Computed values

## (11-20) trigonal NbAlMo surface [#156], 11.3 Å thick film
r2SCAN+SOC results
remark: doubtful: it includes the strain energy of another functional's geometry
surface formation energy: 2.31 J m⁻²

## (010) monoclinic Zn$_6$SSe$_5$ surface [#8], 18.1 Å thick film
DFT-PBE results
surface formation energy: 0.31 J m⁻²